[PBEsol] Fe2IrZn [Cmmm], spiral magnetic structure, 120° turn angle: near-Fermi-level density of states (DOS, window half-width ≈ 0.4 eV) = 1.086 states/eV per atom, largest on-site spin moment = 2.269 μ_B, ΔE vs. the FM-start solution = 75.92 meV per Fe atom
[vdW-DF] Ti5Pb3 [P63/mcm]: near-Fermi-level density of states (DOS, window half-width ≈ 0.4 eV) = 1.062 states/eV per atom
[r2SCAN] Chevrel-phase Mo6NpSe8 [R-3], under biaxial strain of +1% in the (0001) plane: near-Fermi-level density of states (DOS, window half-width ≈ 0.4 eV) = 0.420 states/eV per atom, spin polarisation in the vicinity of the Fermi level = 24.65 %, largest on-site spin moment = 3.664 μ_B
[r2SCAN] OTi6 [P-31c], +2% biaxial strain parallel to (0001), zero out-of-plane strain: near-Fermi-level density of states (DOS, window half-width ≈ 0.4 eV) = 0.789 states/eV per atom, E_strained − E_unstrained = 11.92 meV/atom, ⟨σ∥⟩ (tension positive) = 6.209 GPa
[PBEsol] ordered ZrVS3.5Se0.5 [Cm], constrained to the Zr2Sn2S7Se lattice: near-Fermi-level density of states (DOS, window half-width ≈ 0.4 eV) = 0.364 states/eV per atom, spin polarisation in the vicinity of the Fermi level = 76.84 %, largest on-site spin moment = 1.152 μ_B
[rSCAN] Ca2PtRhSi2 [P21/m], under biaxial strain of -1.5% in the (001) plane: near-Fermi-level density of states (DOS, window half-width ≈ 0.4 eV) = 0.522 states/eV per atom
[r2SCAN] Pt3ZrTeSe7 [P3m1], at 1 GPa: near-Fermi-level density of states (DOS, window half-width ≈ 0.4 eV) = 0.259 states/eV per atom
[r²SCAN+D3(BJ)] ordered Hf0.6Ti0.4Se1.4Te0.6 [P3m1], constrained to the Hf3Zr2Se7Te3 lattice: near-Fermi-level density of states (DOS, window half-width ≈ 0.4 eV) = 0.321 states/eV per atom
[r²SCAN+rVV10] CrMo2N4Ru [P3m1], P3m1 site ordering, fraction of unlike pairs = 9%: near-Fermi-level density of states (DOS, window half-width ≈ 0.4 eV) = 0.617 states/eV per atom, energy per atom referenced to the P-3m1-ordered phase with 18% unlike pairs = 78.17 meV/atom
[LDA] Ni11Si5 [Pm-3m]: near-Fermi-level density of states (DOS, window half-width ≈ 0.4 eV) = 0.576 states/eV per atom
[BEEF-vdW] BiIn2IrO8 [Cmmm]: near-Fermi-level density of states (DOS, window half-width ≈ 0.4 eV) = 0.206 states/eV per atom, spin polarisation in the vicinity of the Fermi level = 20.85 %, largest on-site spin moment = 1.001 μ_B
[LDA] Mo2O8W [P-3m1], under biaxial strain of +1% in the (001) plane: near-Fermi-level density of states (DOS, window half-width ≈ 0.4 eV) = 0.290 states/eV per atom
[r2SCAN] Mn2Ge4SeTe5 [C2/m] (remark: not the ground state): near-Fermi-level density of states (DOS, window half-width ≈ 0.4 eV) = 0.161 states/eV per atom, spin polarisation in the vicinity of the Fermi level = -5.22 %, largest on-site spin moment = 4.356 μ_B
[PBEsol] Rh3Ni3Ag2Al8 [P4/mmm]: near-Fermi-level density of states (DOS, window half-width ≈ 0.4 eV) = 0.406 states/eV per atom, Voigt–Reuss–Hill shear modulus = 58.16 GPa, Young's modulus (Voigt–Reuss–Hill average) = 156.1 GPa, C11 = 275.1 GPa, C12 = 80.86 GPa, C13 = 151.2 GPa
[WC] H9Li2MgNi3 [P-3m1]: near-Fermi-level density of states (DOS, window half-width ≈ 0.4 eV) = 0.135 states/eV per atom
[r2SCAN] F3InNb [Pm-3m], constrained to the VInF3 lattice (remark: doubtful: a missing or small moment may come from starting with too little spin, or none): near-Fermi-level density of states (DOS, window half-width ≈ 0.4 eV) = 1.019 states/eV per atom
[AM05] Ca2Co2Cu [Immm], spins 120° spiral: near-Fermi-level density of states (DOS, window half-width ≈ 0.4 eV) = 1.027 states/eV per atom, largest on-site spin moment = 1.069 μ_B, relative energy vs. the run started with all spins parallel = -7.196 meV per Co atom
[HSE06] CoCu2Sb8 [P-1]: near-Fermi-level density of states (DOS, window half-width ≈ 0.4 eV) = 0.318 states/eV per atom
[r²SCAN+rVV10] Hf2NbS10Zr2 [P3m1]: near-Fermi-level density of states (DOS, window half-width ≈ 0.4 eV) = 0.202 states/eV per atom
[LDA (VWN)] La2SbSe [Fd-3m], under biaxial strain of +2.4% in the (001) plane: near-Fermi-level density of states (DOS, window half-width ≈ 0.4 eV) = 0.547 states/eV per atom
[mBEEF] Ca2Ag7AuP4 [Pm]: near-Fermi-level density of states (DOS, window half-width ≈ 0.4 eV) = 0.148 states/eV per atom
[HSE06] CoN5Zr4 [I4/m], spin-unpolarized: near-Fermi-level density of states (DOS, window half-width ≈ 0.4 eV) = 0.278 states/eV per atom, E − E(FM start) = 2059 meV per Co atom
[HSE06] ordered ZrIrSi0.75Ge0.25 [Pm], -4.5% strain applied along the [100] axis: near-Fermi-level density of states (DOS, window half-width ≈ 0.4 eV) = 0.427 states/eV per atom, E_strained − E_unstrained = 29.54 meV/atom, σ (uniaxial, tension positive) = -12.98 GPa
[r²SCAN-L] ordered RhAl0.5In0.5 [P-3m1]: near-Fermi-level density of states (DOS, window half-width ≈ 0.4 eV) = 0.417 states/eV per atom
[v2-sregTM] MgMnSn [P4/nmm], AFM stacking of FM (100) layers: near-Fermi-level density of states (DOS, window half-width ≈ 0.4 eV) = 0.485 states/eV per atom, largest on-site spin moment = 3.235 μ_B
[r²SCAN-L] Fe4Ir8In3Ga [Pm-3m]: near-Fermi-level density of states (DOS, window half-width ≈ 0.4 eV) = 0.646 states/eV per atom, spin polarisation in the vicinity of the Fermi level = -56.64 %, largest on-site spin moment = 3.229 μ_B
[HSE06] Ta3Ti3WIr5 [Cmm2], at 2.5 GPa: near-Fermi-level density of states (DOS, window half-width ≈ 0.4 eV) = 0.407 states/eV per atom
[AM05] Cu2MgO3 [Pmmn], +1.5% shear deformation between [100] and [001]: near-Fermi-level density of states (DOS, window half-width ≈ 0.4 eV) = 0.372 states/eV per atom, E_strained − E_unstrained = 0.409 meV/atom, stress in shear = 0.853 GPa
[WC] Cu4Ga4La3 [I-43m]: near-Fermi-level density of states (DOS, window half-width ≈ 0.4 eV) = 0.504 states/eV per atom
[PBEsol] Co6HfSi6TaTi [Fmm2], P = 5 GPa: near-Fermi-level density of states (DOS, window half-width ≈ 0.4 eV) = 0.538 states/eV per atom
[r2SCAN] ZrTl2 [I41/amd]: near-Fermi-level density of states (DOS, window half-width ≈ 0.4 eV) = 0.427 states/eV per atom
[r²SCAN+D3(BJ)] Mo2S8TaW [Cm], under biaxial strain of -2.4% in the (100) plane: near-Fermi-level density of states (DOS, window half-width ≈ 0.4 eV) = 0.267 states/eV per atom, E_strained − E_unstrained = 19.97 meV/atom, ⟨σ∥⟩ (tension positive) = -7.466 GPa